ScInGa2O6 (R3) (-0.75% biaxial strain in the (0001) plane) was studied in DFT (PBEsol), where its energy relative to the unstrained cell equals 1.745 meV/atom and its mean in-plane stress, positive in tension equals -2.948 GPa.

BiRbF4 (#166) was studied in SevenNet-l3i5 (machine-learned potential), where its formation energy equals -2.63 eV/atom.